- B3N2As in P3m1, neutral V_B (site 3 of 6), 48-atom simulation cell, with respect to the elemental phases: DFT (PBEsol) defect formation energy -3.52 eV
- Ge5Si11 in Cm, neutral Ge vacancy (site 4 of 5), 32-atom cell, Ge-rich: DFT (PBEsol) (remark: doubtful: a label or description may not fit the structure that was computed) defect formation energy 2.70 eV
- CdHg6ZnSe8 in P-42m, neutral Se_Hg (site 3 of 3), 32-atom simulation cell, with respect to the elemental phases: SG4 (remark: doubtful: it includes the strain energy of another functional's geometry) defect formation energy 1.67 eV
- AgBiTe2 in R-3m, neutral Ag vacancy, 28-atom cell, from the pure elements: DFT (PBEsol) defect formation energy 0.13 eV
- HfZrMnFe in F-43m, neutral V_Zr, 32-atom simulation cell, with respect to the elemental phases: DFT (r2SCAN) (remark: doubtful: the cell may not be fully relaxed) defect formation energy 2.52 eV
- HgZnSSe in Pm, neutral Se_S (next to 1 Hg and 3 Zn), 32-atom simulation cell, with respect to the elemental phases: DFT (PBEsol) defect formation energy 0.12 eV
- Fe4Co3NiB4 in Amm2, neutral V_Fe (site 2 of 3), 36-atom simulation cell, with respect to the elemental phases: SevenNet-l3i5 (machine-learned potential) defect formation energy 1.96 eV
- Au7Bi in Fm-3m, neutral H_i, supercell size: 32 atoms, chemical potential limit: Au-rich: PET-OMAD-S (machine-learned potential) defect formation energy 0.48 eV